Simulation summary

In the lab, unstrained HfO2 (phase not stated) shows an electronic permittivity of 4 (from refractive index squared) and a refractive index of 1.95 (infrared). Calculations on t-HfO2 (ε_[110] = +2%, uniaxial) with DFT (r2SCAN) yield a lowest optical-branch frequency at the BZ center (negative for an imaginary mode) of 11.84 cm⁻¹, a mean high-frequency relative permittivity of 4.734 and a directionally averaged long-wavelength refractive index of 2.176.